Formula, Space group, Method, Remark, Pugh ratio (K/G), Longitudinal acoustic velocity [km/s], Shear sound velocity [km/s], Debye sound velocity vD [km/s], TD [K], Amorphous limit of the lattice thermal conductivity [W/m·K]
MoCoNi6, Amm2, r2SCAN meta-GGA, "metallic, and in good metals electrons carry most of the heat", 2.35, 6.14, 3.20, 3.58, 478, 1.4
Pd6GaSn2, P-62m, r2SCAN meta-GGA, "metallic, and in good metals electrons carry most of the heat", 4.14, 4.24, 1.81, 2.05, 240, 0.68